Ga1 Ir1 V1, (10-10) slab, ~12 Å thick, indexed on the ordered crystal's axes, outermost Ga replaced by In | r²SCAN | E_vac − EF: 4.5 eV
Sc6 Sn1 Zn5, (010) slab, film thickness ~7 Å, {110}-oriented with respect to the parent cubic axes, Zr in place of the outermost Sc | GGA-PBEsol | calculated bandgap: 0.0 eV